With CCSD(T)//ωB97X-D3(BJ), we obtain for gaseous NbI5 (name: niobium pentaiodide) (remark: not checked against measurements; this method's vertical and adiabatic electronic energies are in an impossible order, so at least one is poor) an adiabatic electron affinity of 3.51 eV.

Calculations on gaseous AuCl (name: gold monochloride) with r2SCAN-D4//ωB97X-D3(BJ) yield an adiabatic electron affinity of 2.27 eV.

With B2GP-PLYP-D3(BJ)//ωB97X-D3(BJ), we obtain for gaseous Ta(O)Me (name: methyloxotantalum) (remark: not checked against measurements; lacks much of the ion's spin-orbit lowering) an adiabatic electron affinity of 1.22 eV.

Calculations on gaseous GeCl2(CO) (name: carbonyldichlorogermanium) with B2GP-PLYP-D3(BJ)//ωB97X-D3(BJ) (remark: not checked against measurements) yield an adiabatic electron affinity for forming the anion as weakly bound fragments of 1.38 eV and a VDE of the anionic complex of weakly interacting fragments of 1.68 eV.

Calculations on gaseous CuCl(NMe3) (name: chloro(trimethylamine)copper) with B2GP-PLYP-D3(BJ)//ωB97X-D3(BJ) (remark: not checked against measurements; the ion is at best metastable; a dipole-bound anion wouldn't show in this basis) yield an adiabatic electron affinity for forming the anion as weakly bound fragments of -0.51 eV.

Calculations on gaseous TaEtCl3 (name: trichloro(ethyl)tantalum) with CCSD(T)//ωB97X-D3(BJ) (remark: not checked against measurements; a ground state's spin is unsure) yield an adiabatic electron affinity of 1.37 eV and a negative-ion vertical detachment energy of 1.75 eV.

Calculations on gaseous TiCl2(OMe)2 (name: dichlorodimethoxotitanium) with ωB97M-V//ωB97X-D3(BJ) (remark: not checked against measurements; unsure, as CCSD(T) disagrees) yield an adiabatic electron affinity of 1.83 eV and a negative-ion vertical detachment energy of 2.49 eV.

Calculations on gaseous Nb(SH)3 (name: tris(sulfanyl)niobium) with PBE0-D3(BJ)//ωB97X-D3(BJ) (remark: not checked against measurements; the neutral has a lower form; this method's vertical and adiabatic electronic energies are in an impossible order, so at least one is poor) yield an adiabatic electron affinity EA_ad (anion undergoes rearrangement) of 3.02 eV.

With CCSD(T)//ωB97X-D3(BJ), we obtain for gaseous SiMe3(OAc) (name: (acetato)trimethylsilane) (remark: not checked against measurements; the ion is at best metastable) an adiabatic electron affinity of -0.88 eV and a negative-ion vertical detachment energy of 1.19 eV.